Calculated properties

1. transfer of SiI₃ from adsorbed cyclo[C(CH₂CH₃)(SiI₃)CHCHCHCH] to the (Co,Si)-terminated (110) face of CoSi₂ to leave an adsorbed EtCp ligand: rev-vdW-DF2 (remark: not checked against measurements) reaction energy E_rxn, non-interacting separate adsorbates -1.66 eV
2. the reaction Ru(CH3C(CH)C(CH2)CH3)* → Ru* + CH3C(CH)C(CH2)CH3* on Al/Ru-terminated RuAl(110): RPBE//rev-vdW-DF2 (remark: this method puts whole depositions too far uphill) reaction energy E_rxn, non-interacting separate adsorbates 0.28 eV
3. elementary step HCOOH* → CHOH* + O* on CO-covered Mo(110) with 7.1 preadsorbed CO per nm², 1.12 nm² cell: r2SCAN+rVV10//rev-vdW-DF2 (remark: not checked against measurements) reaction energy E_rxn, non-interacting separate adsorbates -1.20 eV
4. non-crystalline La₂Si₂O₇, reaction Si-O + NH3 → Si-NH2 + H-O of one molecule with one Si-O bond, lowest found in a search over such bonds: r2SCAN+rVV10 (remark: this method missed its lab check on reaction energies; a learned potential made the glass; the search is unsure in glasses with a metal) E(product) − E(empty glass) − E(free molecule) -0.31 eV
5. α-cristobalite SiO2(101) with 4.9 single silanols per nm², reaction O-VO(OiPr)2* + O → O-VO(OiPr)(OCMe2)* + OH (hydrogen abstraction by a radical; following O-H* + VO(OiPr)3 → O-VO(OiPr)2* + iPrOH; the grafted V is bonded to one O of the surface), 1.63 nm² cell: r2SCAN+rVV10 (remark: not checked against measurements) reaction energy from separated reactants to separated products -1.34 eV
6. 6-coordinate surface site on α-AlF₃(011̄2), ligand transfer F* + SiCl(CH3)3 → Cl* + SiF(CH3)3, which hands Cl to a top Al atom (originally bonded to 6 F), 1.92 nm² cell: RPBE//r2SCAN+rVV10 (remark: not checked against measurements; the product has a lower form) reaction energy from the separated reactants to the separated products 1.04 eV, E_des of the gaseous product 0.29 eV
7. loss of one I atom from adsorbed SiFI to the surface, forming SiF* and I*, on Si-terminated Mo₅Si₃(110): optB88-vdW//rev-vdW-DF2 (remark: not checked against measurements) reaction energy E_rxn, non-interacting separate adsorbates -0.53 eV
8. dissociation of adsorbed RhCl into adsorbed Rh and Cl on Rh(100): r2SCAN+rVV10//rev-vdW-DF2 (remark: this method puts whole depositions too far uphill) reaction energy E_rxn, non-interacting separate adsorbates -0.38 eV
9. otherwise uncovered germanium (001) surface with 2×1 periodicity, reaction CH2CH(CH3)2* → H* + CH2C(CH3)2(g) (β-hydride elimination; the group's β H atom goes to a surface Ge atom that is two bonds from its site) at the two atoms of one dimer (Ge-CH2CH(CH3)2 and Ge-H), 2.56 nm² cell: rev-vdW-DF2//r2SCAN+rVV10 (remark: not checked against measurements) energy change of reaction, final state = separated products 1.59 eV, reaction energy with products still adsorbed 0.79 eV, product desorption energy 0.79 eV
10. β-Si₃N₄(0001) surface with 6.0 NH₂/nm² and 6.0 NH/nm², reaction N-SiH2(NHtBu)* + NH2 → N-SiH(NHtBu)* + NH3 (hydrogen abstraction by a radical; following N-H* + SiH2(NHtBu)2 → N-SiH2(NHtBu)* + tBuNH2; the grafted Si is bonded to one NH of the surface), 1.50 nm² cell: rev-vdW-DF2//r2SCAN+rVV10 (remark: not checked against measurements) reaction energy from separated reactants to separated products -0.94 eV, ΔE from infinitely separated reactants to infinitely separated products for the best of the sites tested -1.04 eV, net energy change for adsorption plus surface reaction, starting from separated reactants and excluding product desorption -1.21 eV, gaseous product desorption energy 0.27 eV
11. reaction Cu(CF2C(O)CHC(CF3)O)(cod)* → Cu(CF2C(O)CHC(CF3)O)* + cod* on Al/Cu-terminated η2-CuAl(001) (axes b < c < a), cod: 1,5-cyclooctadiene: RPBE//rev-vdW-DF2 (remark: this method puts whole depositions too far uphill) reaction energy E_rxn, non-interacting separate adsorbates -0.64 eV
12. reaction Si(CH3)2(N(C(CH3)(NCH(CH3)2))(CH(CH3)2))* → iPr-amd* + Si(CH3)2* on Co(0001), iPr-amd: N,N'-diisopropylacetamidinate: rev-vdW-DF2 (remark: not checked against measurements) reaction energy E_rxn, non-interacting separate adsorbates -0.28 eV
13. reaction Al(CH3CH(CH2)CH3)(dmap)* → Al(dmap)* + CH3CH(CH2)CH3* on Al/Cu-terminated θ-CuAl2(101), dmap: 1-dimethylamino-2-propoxide: r2SCAN+rVV10//rev-vdW-DF2 (remark: this method puts whole depositions too far uphill) reaction energy E_rxn, non-interacting separate adsorbates 0.08 eV
14. surface reaction CH₂C(CH₂)NCHCHN_ads → CH₂C(CH₂)N_ads + CHCHN_ads on NiAl(100), Al termination: r2SCAN+rVV10//rev-vdW-DF2 (remark: not checked against measurements) reaction energy E_rxn, non-interacting separate adsorbates -1.66 eV
15. elementary step *Si₂Cl₆ → *SiCl₂SiCl₃ + *Cl on the Si/Ti-terminated (131) facet of TiSi₂ (C54 structure, a < b < c): RPBE//rev-vdW-DF2 (remark: not checked against measurements) reaction energy E_rxn, non-interacting separate adsorbates -2.32 eV
16. Si(100)-(2×1):F with one F per dimer atom, etch step (*Si)2CF2 → the surface without it + CF2(g) (CF2 leaving; once the site has reacted with 1 F2; C in place of the reacting Si atom), 1.18 nm² cell: r2SCAN+rVV10 (remark: this method missed its lab check on desorption) reaction energy E_rxn with the separated products as the final state 3.57 eV
17. surface reaction WF₆* + H* ⟶ WF₅* + HF* on the W(110) slab: RPBE//rev-vdW-DF2 (remark: this method puts whole depositions too far uphill; an adsorbed state has a lower form, perhaps behind a barrier) reaction energy E_rxn, non-interacting separate adsorbates -0.05 eV
18. loss of one F atom from adsorbed IrF₄ to the Ir(100) surface, leaving IrF₃* and F*: rev-vdW-DF2 (remark: this method puts whole depositions too far uphill) reaction energy E_rxn, non-interacting separate adsorbates -0.75 eV
19. (0001) face of AlN with 0.75 F per topmost Al atom, etch step *AlF2 + *N + HF(g) + HF(g) → *AlF2-F + *N-H + HF(g), where F is shared with Al (HF splitting its H-F bond over AlF2 and N, with a second HF as the proton's relay), 1.00 nm² cell: RPBE//r2SCAN+rVV10 (remark: not checked against measurements; other bonds change too; the polar slab has an unscreened field) reaction energy from separated reactants to separated products -0.64 eV
20. hydroxylated m-HfO₂(1̄11) (2.3 terminal OH nm⁻², 2.3 bridging OH nm⁻²), reaction O-H* + O-InMe2* → (O)2InMe* + CH4 (later ligand exchange; following O-H* + InMe3 → O-InMe2* + CH4; the grafted In is bonded to one O and one OH of the surface), 1.31 nm² cell: r2SCAN+rVV10 (remark: not checked against measurements) energy of reaction including desorption of the gaseous product 0.59 eV, ΔE_rxn to the adsorbed products, prior to product desorption 0.34 eV, gaseous product desorption energy 0.25 eV
21. SiF₂* dissociation to SiF* + F* over Si-terminated HfSi(210) (lattice constants b < c < a): optB88-vdW//rev-vdW-DF2 (remark: not checked against measurements) reaction energy E_rxn, non-interacting separate adsorbates -0.08 eV
22. fluorinated (1̄11) facet of m-ZrO₂ carrying 18.0 F per square nanometre, ligand transfer F* + TiCl4 → Cl* + TiFCl3, which hands Cl to a top Zr atom (originally bonded to 5 F and 3 O; already with 2 Cl in place of as many F), 1.33 nm² cell: rev-vdW-DF2//r2SCAN+rVV10 (remark: not checked against measurements; other bonds change too; the ligand ends on another atom; the starting surface has a lower form; the surface is metastable, as it has a lower form) reaction energy from the separated reactants to the separated products 0.25 eV
23. reaction Zr(N(CH3)2)4* → Zr(CH3NCH2)(N(CH3)2)3* + H* on Al-terminated D023-ZrAl3(110): optB88-vdW//rev-vdW-DF2 (remark: this method puts whole depositions too far uphill) reaction energy E_rxn, non-interacting separate adsorbates -0.25 eV
24. bare wurtzite ZnO(10-10), reaction TiCl3* → TiCl2* + Cl* (further dissociation; following TiCl4 → TiCl3* + Cl*; the grafted Ti is bonded to two O of the surface), 1.34 nm² cell: r2SCAN+rVV10 (remark: not checked against measurements) reaction energy (ΔE_rxn) -0.64 eV, energy of reaction to the product, lowest-energy site found -0.99 eV
25. the reaction SiH4* → SiH3* + H* on Si-terminated NiSi2(111) precovered with 5.2 CH2CHCH2 per nm², 1.15 nm² cell: r2SCAN+rVV10//rev-vdW-DF2 (remark: not checked against measurements; the surface itself rearranges; the layer has a lower arrangement that the search missed; the search may have missed a lower arrangement of the layer) reaction energy E_rxn, non-interacting separate adsorbates -0.86 eV
26. SiI₂* → SiI* + I* on Si/Ti-terminated Ti₅Si₃(0001): rev-vdW-DF2 (remark: not checked against measurements; the program warned about an electronic state) reaction energy E_rxn, non-interacting separate adsorbates -0.95 eV
27. non-crystalline Ta₃N₅, reaction Ta-N + HCl → Ta-Cl + H-N of one molecule with one Ta-N bond, at one 2.04 Å bond picked as typical, with the attacked Ta bonded to 5 N, and the leaving N to 4 Ta at angles of 97°, 98° and 140° to the bond: rev-vdW-DF2 on r2SCAN+rVV10 geometries (remark: the same calculation in r2SCAN+rVV10 missed its lab check on reaction energies; a learned potential made the glass; other bonds change too; the search is unsure in glasses with a metal; the molecule splits at another bond first; the attacked bond doesn't fully break) E(product) − E(empty glass) − E(free molecule) 1.53 eV
28. the reaction Si3H8* → SiH3SiH2* + SiH3* on Si-terminated NbSi2(10-12) precovered with 6.5 Br per nm², 1.53 nm² cell: optB88-vdW//rev-vdW-DF2 (remark: not checked against measurements; the surface itself rearranges; an adsorbed state may be short-lived; the layer rearranges into a higher form than its reference, and a lower one may exist) reaction energy E_rxn, non-interacting separate adsorbates -0.07 eV
29. reaction Ru(cymene)(chd)* + O* → Ru(cymene)* + cyclo[CH(O)CH2CH2CHCHCH]* on Ru(10-11), chd: 1,3-cyclohexadiene, cymene: p-cymene: rev-vdW-DF2 (remark: this method puts whole depositions too far uphill) reaction energy E_rxn, non-interacting separate adsorbates -2.34 eV
30. dissociation of adsorbed SiCl₂CH₃ into adsorbed SiClCH₃ and Cl on Mo/Si-terminated tetragonal MoSi₂(110): RPBE//rev-vdW-DF2 (remark: not checked against measurements) reaction energy E_rxn, non-interacting separate adsorbates -0.33 eV
31. otherwise clean GaAs(110), reaction AsH3(g) + CH3* → AsH2* + CH4(g) (exchange with a surface group; the molecule's H atom bonds to the surface group's C atom, and the rest of the molecule stays on the surface) at a surface Ga atom, a neighbouring As bears H, 1.35 nm² cell: r2SCAN+rVV10 (remark: not checked against measurements) reaction energy from separated reactants to separated products -0.91 eV, E_rxn with the gaseous product still adsorbed, relative to the separated reactants -1.13 eV
32. CHC* → C2* + H* on the Sc/Si-terminated ScSi(010) surface (lattice constants c < a < b): r2SCAN+rVV10//rev-vdW-DF2 (remark: not checked against measurements) reaction energy E_rxn, non-interacting separate adsorbates -0.22 eV